First-principles data

the reaction Si2* → 2 Si* on Si-terminated tetragonal WSi2(112) by optB88-vdW//rev-vdW-DF2 (remark: the same calculation in rev-vdW-DF2 missed its lab check; the surface itself rearranges; the saddle has no imaginary mode on a rigid slab) → activation energy (E_a) relative to the adsorbed reactant state 0.31 eV